First-principles data

Task: estimate the HSE result for the (1 1 0) surface plane of Al3 Mn2 Ni1 in #123 (film 5.9 angstroms in thickness) (remark: doubtful).
Answer: spin polarization near the Fermi level -50.87 %